DFT results

HSE gives Br(C) in β-SiC (charge +3) (remark: from a small supercell, whose images affect the defect strongly) a distance from Br to Si (the 4 nearest Si) of 2.31 Å and a stretching force constant between Br and Si (the 4 nearest Si) of 6.4 eV/Å².